Calculated properties

Within r²SCAN, LaPS2Y2 [P1, no. 1] is found to have a mass density of 4.901 g cm⁻³, an average nearest-neighbour interatomic distance of 2.793 Å, an a of 6.985 Å, a unit-cell parameter b of 6.992 Å, a lattice parameter c of 6.992 Å and an average distance d_avg from Y to the 6 nearest atoms of 2.827 Å.
Mo3Ru12V [Imm2, no. 44] was studied in PBEsol, where its mass density equals 11.79 g cm⁻³, its average nearest-neighbour interatomic distance equals 2.646 Å, its a equals 5.424 Å, its unit-cell parameter b equals 8.586 Å, its lattice parameter c equals 9.380 Å and its average distance d_avg from V to the 12 nearest atoms equals 2.671 Å.